At the r²SCAN level, GaFeNd3Se7 (P63, hexagonal) shows a mean field temperature without 4f moments of 202 K and a Curie Weiss temperature without 4f moments of -208 K.
At the r²SCAN level, AlMnSm3S7 (P63, hexagonal) shows a mean field temperature without 4f moments of 345 K, a magnon bandwidth of 36 meV and a fastest magnon speed of 17 km/s.
At the r²SCAN level, GaFeTb3S7 (P63, hexagonal) shows a mean field temperature without 4f moments of 278 K, a Curie Weiss temperature without 4f moments of -283 K and a magnon bandwidth of 37 meV.